V3Mo2Cr2 (C2/m) | r²SCAN | formation enthalpy: -0.01 eV/atom
BaAu2GeTe2Se2 (C2) | HSE06 | calculated bandgap: 0.83 eV